AlCu6In (space group Pmm2) was studied in r2SCAN, where its real part of the dielectric constant at a wavelength of 633 nm equals -13 and its imaginary part of the dielectric constant at a wavelength of 633 nm equals 3.9.
Within r2SCAN, Pd3Se8 (space group R-3) is found to have a real part of the dielectric constant at a wavelength of 633 nm of 1.3 and an imaginary part of the dielectric constant at a wavelength of 633 nm of 13.
Within r2SCAN, CuAu6Zn2 (space group P42/mnm) is found to have a real part of the dielectric constant at a wavelength of 633 nm of -15 and an imaginary part of the dielectric constant at a wavelength of 633 nm of 4.6.
PS2Se3Y6 (space group C2/m) was studied in r2SCAN, where its real part of the dielectric constant at a wavelength of 633 nm equals -4.9 and its imaginary part of the dielectric constant at a wavelength of 633 nm equals 4.2.
Within r2SCAN, Cs2F12Hg3Y (space group R-3m) is found to have a real part of the dielectric constant at a wavelength of 633 nm of 2.1 and an imaginary part of the dielectric constant at a wavelength of 633 nm of 0.12.
BiSb2 (space group P-3m1) was studied in r²SCAN+rVV10, where its real part of the dielectric constant at a wavelength of 633 nm equals -8.2 and its imaginary part of the dielectric constant at a wavelength of 633 nm equals 45.
Within r2SCAN, AgInPdZr (space group F-43m) is found to have a real part of the dielectric constant at a wavelength of 633 nm of 1.3 and an imaginary part of the dielectric constant at a wavelength of 633 nm of 12.
Within r2SCAN, C15 HfFe2 (space group Fd-3m) is found to have a real part of the dielectric constant at a wavelength of 633 nm of 2.3 and an imaginary part of the dielectric constant at a wavelength of 633 nm of 32.